{"formula": "Cs2CdMnCl6", "sg": "Fm-3m", "xc": "r²SCAN+U+rVV10", "electrons per atom (filled shells, Cs 5p)": 6.0, "band centre from the valence band top (filled shells, Cs 5p) [eV]": -6.64, "electrons per atom (filled shells, Cd 4d)": 10, "band centre from the valence band top (filled shells, Cd 4d) [eV]": -7.55, "electrons per atom (filled shells, Mn 3d)": 5.2, "band centre from the valence band top (filled shells, Mn 3d) [eV]": -3.02}
{"formula": "Cs2CdSnCl6", "sg": "Fm-3m", "xc": "r²SCAN+rVV10", "energy above hull [meV/atom]": 12, "cohesive energy [eV/atom]": 3.20, "density [g/cm³]": 3.80, "formation energy with spin-orbit coupling [eV/atom]": -1.778}
{"formula": "Rb3ScNp2S6", "sg": "C2/m", "xc": "r²SCAN+rVV10", "hole mass (along b) [m_e]": 0.85, "hole mass (along a) [m_e]": 0.85, "hole mass (normal to the ab plane) [m_e]": 19}
{"formula": "La3Mg3Zn8", "sg": "Immm", "xc": "r²SCAN", "interband ε2 (3 eV)": 8.1, "interband ε2 (5 eV)": 6.4}
{"formula": "BaInF5", "sg": "P212121", "xc": "r²SCAN shifted to the HSE06 gap", "onset of direct absorption at 1 per μm [eV]": 6.57, "computed onset above band gap [eV]": 0.04, "onset of direct absorption at 10 per μm [eV]": 7.49, "direct absorption at 589 nm [per μm]": 0.00, "efficiency of an ideal solar cell 0.5 μm thick by direct absorption [%]": 0.0}
{"formula": "TaCrSi", "sg": "P-62m", "xc": "r²SCAN", "reflectance (450 nm) [%]": 60, "reflectance (550 nm) [%]": 56, "reflectance (633 nm) [%]": 57, "reflectance (650 nm) [%]": 57}
{"formula": "Li2ZnPdF8", "sg": "Cmmm", "xc": "HSE", "computed band gap [eV]": 3.43}
{"formula": "C6H2Br2N2O", "sg": "P212121", "xc": "r²SCAN+rVV10", "electrons per atom (filled shells, C 2p)": 2.5, "band centre from the valence band top (filled shells, C 2p) [eV]": -5.13, "electrons per atom (filled shells, H 1s)": 0.6, "band centre from the valence band top (filled shells, H 1s) [eV]": -5.67, "electrons per atom (filled shells, O 2p)": 3.7, "band centre from the valence band top (filled shells, O 2p) [eV]": -6.15}